Simulation summary

TlHCl2 (#11); rev-vdW-DF2; formation energy: -0.83 eV/atom
Ru2NiGeSi2 (#123); optB86b-vdW; formation energy: -0.36 eV/atom